Q: What does r2SCAN give for NaCrGeS4 [Pm]?
A: The net magnetization is 0.0 Bohr magnetons per atom.